Calculated properties

| Formula | Space group | Functional | Result |
|---|---|---|---|
| Ca2PdGa3 | Cm | r²SCAN | unscreened plasma frequency 4.03 eV; Fermi velocity vF (rms) 6.45 ×10⁵ m/s; ρ0 × λ 21.0 ×10⁻¹⁶ Ω m²; smallest principal plasma frequency 2.93 eV; ωp,max 4.60 eV; resistivity scaling figure of merit ρλ for the best axis 15.5 ×10⁻¹⁶ Ω m² |
| Ta2VRu | P4/mmm | r²SCAN | position of the reflectivity dip 520 nm; R at the reflectance dip 51 % |
| Cs3Sc2CrSe6 | C2/m | r²SCAN+rVV10 | occupied Se 4p band center relative to the valence band maximum -2.01 eV |
| Hf3Rh2Ir | P-3m1 | r²SCAN | electronic DOS at the Fermi energy 0.82 per eV per atom |